isolated neutral Ge–Sb atom pair, positive sign corresponds to δ+ on Sb, lowest electronic state obtained
functional: scalar-relativistic r2SCAN
dipole at 2.2 Å internuclear separation: -0.26 D

gaseous GeH3(CF3), name: (trifluoromethyl)germane
functional: ωB97M-V without VV10//ωB97X-D3(BJ)
permanent dipole moment (PDM): 2.36 D

gaseous Pd(PF3)3, name: tris(trifluorophosphine)palladium
functional: ωB97M-V without VV10//ωB97X-D3(BJ)
permanent dipole moment (PDM): 0.06 D

gaseous AlH3(thf), thf: tetrahydrofuran
functional: PBE0-D3(BJ)
dipole moment of the molecule, μ: 5.85 D
HOMO level: -7.29 eV
calculated E_LUMO − E_HOMO: 6.80 eV
zero-point vibrational energy: 366.9 kJ mol⁻¹
standard molar entropy at 298 K: 364 J/(mol K)
harmonic wavenumber of the most intense infrared absorption: 757 1/cm

gaseous BiH2(vinyl)
functional: PBE0-D3(BJ)
dipole moment of the molecule, μ: 0.86 D
HOMO level: -7.34 eV
calculated E_LUMO − E_HOMO: 6.83 eV
zero-point vibrational energy: 141.6 kJ mol⁻¹
standard molar entropy at 298 K: 315 J/(mol K)
harmonic wavenumber of the most intense infrared absorption: 1814 1/cm

gaseous Co(dmae)2, dmae: 2-dimethylaminoethoxo
functional: PBE0-D3(BJ)
dipole moment of the molecule, μ: 0.02 D
HOMO level: -5.16 eV
calculated E_LUMO − E_HOMO: 4.97 eV
zero-point vibrational energy: 767.1 kJ mol⁻¹
standard molar entropy at 298 K: 496 J/(mol K)
harmonic wavenumber of the most intense infrared absorption: 3016 1/cm

an isolated pair of neutral Nb and Tl atoms, lowest electronic state found, positive if the Tl end is positive
functional: scalar-relativistic r2SCAN
dipole at 0.8 Å internuclear separation: -5.63 D
dipole at 0.9 Å internuclear separation: -5.85 D
dipole at 1 Å internuclear separation: -4.77 D
dipole at 1.1 Å internuclear separation: -5.17 D
dipole at 1.2 Å internuclear separation: -5.27 D
dipole at 1.3 Å internuclear separation: -2.23 D

an isolated pair of neutral Br and Ba atoms, lowest electronic state found, positive if the Ba end is positive
functional: scalar-relativistic r2SCAN
dipole at 0.7 Å internuclear separation: -0.09 D
dipole at 0.8 Å internuclear separation: 0.77 D
dipole at 0.9 Å internuclear separation: 1.47 D
dipole at 1 Å internuclear separation: 1.70 D
dipole at 1.1 Å internuclear separation: 1.34 D
dipole at 1.2 Å internuclear separation: 0.94 D

isolated neutral Sr–Rh atom pair, positive sign corresponds to δ+ on Rh, lowest electronic state obtained
functional: scalar-relativistic r2SCAN
dipole at 0.7 Å internuclear separation: -3.39 D
dipole at 0.8 Å internuclear separation: -2.05 D
dipole at 0.9 Å internuclear separation: -1.87 D
dipole at 1 Å internuclear separation: -2.43 D
dipole at 1.1 Å internuclear separation: -3.03 D
dipole at 1.2 Å internuclear separation: -3.62 D

an isolated pair of neutral H and Al atoms, lowest electronic state found, positive if the Al end is positive
functional: scalar-relativistic r2SCAN
dipole at 0.6 Å internuclear separation: -1.95 D
dipole at 0.7 Å internuclear separation: -2.13 D
dipole at 0.8 Å internuclear separation: -2.17 D
dipole at 0.9 Å internuclear separation: -2.10 D
dipole at 1 Å internuclear separation: -1.97 D
dipole at 1.1 Å internuclear separation: -1.77 D

isolated neutral Zn–Ag atom pair, positive sign corresponds to δ+ on Ag, lowest electronic state obtained
functional: scalar-relativistic r2SCAN
dipole at 1.3 Å internuclear separation: -0.38 D
dipole at 1.4 Å internuclear separation: -0.37 D
dipole at 1.5 Å internuclear separation: -0.37 D
dipole at 1.6 Å internuclear separation: -0.36 D
dipole at 1.8 Å internuclear separation: -0.33 D
dipole at 2 Å internuclear separation: -0.33 D

isolated neutral He–Na atom pair, positive sign corresponds to δ+ on Na, lowest electronic state obtained
functional: scalar-relativistic r2SCAN
dipole at 1.2 Å internuclear separation: -2.75 D
dipole at 1.3 Å internuclear separation: -2.82 D
dipole at 1.4 Å internuclear separation: -2.85 D
dipole at 1.5 Å internuclear separation: -2.84 D
dipole at 1.6 Å internuclear separation: -2.79 D
dipole at 1.8 Å internuclear separation: -2.60 D

gaseous MgCp(NHMe), name: (cyclopentadienyl)(methylamido)magnesium
functional: ωB97M-V without VV10//ωB97X-D3(BJ)
permanent dipole moment (PDM): 0.92 D

gaseous GaH2(CF3)
functional: PBE0-D3(BJ)
dipole moment of the molecule, μ: 2.36 D
HOMO level: -8.68 eV
calculated E_LUMO − E_HOMO: 6.39 eV
zero-point vibrational energy: 69.9 kJ mol⁻¹
standard molar entropy at 298 K: 340 J/(mol K)
harmonic wavenumber of the most intense infrared absorption: 1080 1/cm

gaseous W(C6H6)2
functional: PBE0-D3(BJ)
static dipole moment: 0.01 D
HOMO energy: -3.87 eV
calculated frontier orbital energy gap: 3.20 eV
ZPE: 533.7 kJ mol⁻¹
standard molar entropy at 298 K: 396 J/(mol K)

isolated neutral Fe–Ir atom pair, positive sign corresponds to δ+ on Ir, lowest electronic state obtained
functional: scalar-relativistic r2SCAN
dipole at 0.3 Å internuclear separation: -1.26 D
dipole at 0.35 Å internuclear separation: -1.30 D
dipole at 0.4 Å internuclear separation: 0.77 D
dipole at 0.45 Å internuclear separation: 1.43 D
dipole at 0.5 Å internuclear separation: 2.42 D
dipole at 0.6 Å internuclear separation: 2.22 D